Simulation summary

Compound	Symmetry	Method	Remark	Result
RuFe2Mn	F-43m	r²SCAN	-	shortest Fe–Fe distance 2.56 Å; NN Mn–Fe separation 2.56 Å; NN Mn–Ru separation 2.56 Å
C14H12N2O4S	P21	r2SCAN+rVV10	-	VB1–VB2 splitting 0.00 eV
CuNi2Mg	I4/mmm	r²SCAN	-	formation energy from the elements 0.00 eV atom⁻¹
K2Cu(SO4)Cl2	Pnma	r2SCAN shifted to the HSE06 gap	-	long-wavelength refractive index 1.59; high-frequency dielectric constant ε∞ 2.52; refractive index at a wavelength of 589 nm 1.61; long-wavelength birefringence 0.095; double refraction for 589 nm light 0.111; Abbe number 42
AuCu2Y3	P-3m1	r²SCAN	-	NN Y–Cu separation 2.94 Å; NN Y–Au separation 3.04 Å
Y4Au3In	P4/mmm	r²SCAN	-	ε2^inter(3 eV) 9.5; ε2^inter(5 eV) 6.2
AgYSr2S4	P2/m	r²SCAN	-	hole effective mass along the b axis 0.40 m₀; m*h (∥ [101]) 0.71 m₀; hole mass mh at 2 degrees from [10−1] 5.4 m₀
rock-salt LuSe	Fm-3m	r²SCAN	-	ε2^inter(0.5 eV) 8.4; ε2^inter(0.75 eV) 4.2; ε2^inter(1 eV) 3.4; ε2^inter(1.25 eV) 2.8; ε2^inter(1.5 eV) 2.4; ε2^inter(2 eV) 2.5
Y4Rh3Au	P4/mmm	r²SCAN	metallic, and in good metals electrons carry most of the heat	bulk modulus divided by modulus of rigidity 3.11; P-wave velocity VP 4.26 km s⁻¹; speed of sound (transverse waves) 2.02 km s⁻¹; average sound speed v_avg 2.27 km s⁻¹; θD 246 K; amorphous limit of the lattice thermal conductivity 0.61 W m-1 K-1
Co21W2B6	Fm-3m	r²SCAN	-	tungsten 5d density of states at the Fermi energy per eV per tungsten atom 0.43; cobalt 3d density of states at the Fermi energy per eV per cobalt atom 0.89; boron 2p density of states at the Fermi energy per eV per boron atom 0.15
PtRu3Y2Si4	P-4m2	r²SCAN	-	reflection dip wavelength λ_dip 580 nm; R_min at the reflectivity dip 45 %
La2CuTe4	P21/m	r2SCAN+rVV10	-	per-atom electron population of the occupied La(5d) states 1.9; per-atom electron population of the occupied La(4f) states 0.2; occupied La 4f band center relative to the Fermi level -2.10 eV; per-atom electron population of the occupied Cu(3d) states 9.8; occupied Cu 3d band center relative to the Fermi level -3.11 eV; per-atom electron population of the occupied Te(5s) states 1.7
BiAl2Au10	Fmmm	r²SCAN	-	ε2^inter(3 eV) 8.5; ε2^inter(5 eV) 5.0
Rh4Zn2AlSn	P4/mmm	r²SCAN	-	ε2^inter(3 eV) 12; ε2^inter(5 eV) 4.0
caesium lithium tungstate	Cc	r2SCAN + SOC	-	valence-band spin splitting 0.00 meV; spin splitting ΔCB 0.00 meV
AgCu2MgO10Se2	P1	r2SCAN+U	-	TCW 28 K
ZnNiTi2	P4mm	r²SCAN	-	mean interband ε″ (800–2500 nm) 29
AgFeY2C	P4/mmm	r²SCAN	-	worst-axis resistivity scaling figure of merit ρ0 × λ 25.8 ×10⁻¹⁶ Ω m²
MnLiNaTe2	P3m1	r2SCAN+rVV10 shifted to the HSE06 gap	-	computed E_onset − Eg 0.18 eV; lowest photon energy with direct absorption coefficient α_dir ≥ 10 μm⁻¹ 3.14 eV; direct absorption coefficient at 589 nm 0.00 per μm; limiting efficiency of a 0.5-micrometre-thick solar cell based on the direct absorption spectrum 7.0 %
potassium trisulfide	Cmc21	r2SCAN+rVV10	-	average K Bader charge 0.81 e; average S Bader charge -0.54 e
Pt2YbB	P6222	r²SCAN	-	per-atom electron population of the occupied B(2p) states 2.5; occupied B 2p band center relative to the Fermi level -4.46 eV
ZnPd3Sb8	R-3	r²SCAN	-	stiffness matrix element C15 -2.9 GPa
La4FeBi2	I4/mmm	r2SCAN+rVV10	-	Fe atomic magnetic moment μ(Fe) -0.05 μ_B
Hf3RhZn2	P4/mmm	r²SCAN	-	free-carrier plasma energy without interband screening 3.49 eV; unscreened plasma energy (minimum over polarisation directions) 2.82 eV; lowest plasmon energy 15.65 eV; plasmonic figure of merit −ε′/ε″ at 633 nm 0.18; solar absorptance at zero transmittance 42 %; light transmittance τv of a 10 nm layer 22 %